DFT results

Task: estimate the RPBE result for wurtzite Si0.5Ge0.5.
Answer: atomic volume 22.9 Å3/atom